{"formula": "Al(C2H5)2(dmap) adsorbed on Al-terminated θ-CuAl2(001)", "case": "dmap: 1-dimethylamino-2-propoxide", "xc": "optB88-vdW//rev-vdW-DF2", "remark": "the same calculation in rev-vdW-DF2 missed its lab check on binding energies", "harmonic free energy of adsorption at 10 Pa (200 °C) [eV]": -0.44, "harmonic free energy of adsorption at 10 Pa (300 °C) [eV]": -0.14, "harmonic free energy of adsorption at 10 Pa (400 °C) [eV]": 0.15}
{"formula": "CpH/Ru(0001)", "xc": "RPBE//rev-vdW-DF2", "remark": "the same calculation in rev-vdW-DF2 missed its lab check on binding energies", "harmonic free energy of adsorption at 10 Pa (200 °C) [eV]": 0.45, "harmonic free energy of adsorption at 10 Pa (300 °C) [eV]": 0.73, "harmonic free energy of adsorption at 10 Pa (400 °C) [eV]": 1.00}
{"formula": "CH2CHCHCH2 adsorbed on Mo(110)", "xc": "rev-vdW-DF2", "remark": "this method missed its lab check on binding energies", "harmonic free energy of adsorption at 10 Pa (200 °C) [eV]": -1.61, "harmonic free energy of adsorption at 10 Pa (300 °C) [eV]": -1.31, "harmonic free energy of adsorption at 10 Pa (400 °C) [eV]": -1.02}
{"formula": "Al(CH3CH(CH2)CH3)2Cp adsorbed on Al-terminated Al3Ti(110)", "xc": "r2SCAN+rVV10//rev-vdW-DF2", "remark": "the same calculation in rev-vdW-DF2 missed its lab check on binding energies", "harmonic free energy of adsorption at 10 Pa (200 °C) [eV]": 0.60, "harmonic free energy of adsorption at 10 Pa (300 °C) [eV]": 0.90, "harmonic free energy of adsorption at 10 Pa (400 °C) [eV]": 1.18}
{"formula": "HBr adsorbed on Al-terminated γ-TiAl(110)", "xc": "optB88-vdW//rev-vdW-DF2", "remark": "the same calculation in rev-vdW-DF2 missed its lab check on binding energies", "harmonic free energy of adsorption at 10 Pa (200 °C) [eV]": 0.68, "harmonic free energy of adsorption at 10 Pa (300 °C) [eV]": 0.88, "harmonic free energy of adsorption at 10 Pa (400 °C) [eV]": 1.08}
{"formula": "TiI3* on Si-terminated TiSi2(021) (C49 phase, cell with a < c < b)", "xc": "r2SCAN+rVV10//rev-vdW-DF2", "remark": "the same calculation in rev-vdW-DF2 missed its lab check on binding energies", "harmonic free energy of adsorption at 10 Pa (200 °C) [eV]": -1.38, "harmonic free energy of adsorption at 10 Pa (300 °C) [eV]": -1.09, "harmonic free energy of adsorption at 10 Pa (400 °C) [eV]": -0.81}
{"formula": "Ru(EtCp)2 adsorbed on Al-terminated RuAl(100)", "xc": "rev-vdW-DF2", "remark": "this method missed its lab check on binding energies", "harmonic free energy of adsorption at 10 Pa (200 °C) [eV]": 0.60, "harmonic free energy of adsorption at 10 Pa (300 °C) [eV]": 0.88, "harmonic free energy of adsorption at 10 Pa (400 °C) [eV]": 1.14}
{"formula": "PH3 adsorbed on the Rh (111) facet", "xc": "rev-vdW-DF2", "remark": "this method missed its lab check on binding energies", "harmonic free energy of adsorption at 10 Pa (200 °C) [eV]": -0.56, "harmonic free energy of adsorption at 10 Pa (300 °C) [eV]": -0.34, "harmonic free energy of adsorption at 10 Pa (400 °C) [eV]": -0.12}